Crystal, Space group, System, Method, Result, experiment
perovskite CaCsF₃, -, P = 2 GPa, DFT (PBEsol), lattice parameter a 4.445 Å; volumetric mass density 4.348 g/cc; mean nearest-neighbour (NN) spacing 2.407 Å; shortest center-to-vertex distance in the Ca coordination polyhedron 2.223 Å; largest Ca–ligand distance in the first coordination shell 2.223 Å; volume change -3.381 %, "CaCsF3 (perovskite, Pm-3m) at ambient pressure: a = 4.522 Å (cubic or pseudocubic perovskite cell)"
Al₃As₂P, No. 156, +1% (101̄0) biaxial strain, DFT-LDA, hole conductivity effective mass (directional harmonic mean) 0.267 m₀, -
SrAlGeH, P3m1, +1% biaxial strain in the (0001) plane, DFT (PBEsol), calculated minimum direct band gap 1.223 eV, -
LaRu₂Si₂, No. 139, -, r2SCAN meta-GGA, ΔEf -0.95 eV per atom, -
alpha-CaF₂, -, uniaxially strained by +1.5% along [001], DFT (PBEsol), volumetric mass density 3.218 g/cc; mean nearest-neighbour (NN) spacing 2.356 Å; shortest center-to-vertex distance in the Ca coordination polyhedron 2.356 Å; largest Ca–ligand distance in the first coordination shell 2.356 Å; mean strain normal to the load axis -0.330 %, "unstrained CaF2 (cubic, Fm-3m): density = 3.18 g/cm³ (293 K)"
ordered Cd₀.₅Hg₀.₅Se, No. 156, -, DFT (PBEsol), volumetric mass density 6.822 g/cc; mean nearest-neighbour (NN) spacing 2.647 Å; lattice parameter a 4.329 Å; lattice constant c 7.062 Å; ⟨d⟩ from the Se site to its 4 NNs 2.650 Å, -
AlGaN₃Sc, No. 156, -, DFT (PBEsol), B0 231 GPa, -
Ni₃O₂Sn₂, No. 166, -, DFT (PBEsol), ΔEf -0.52 eV per atom, -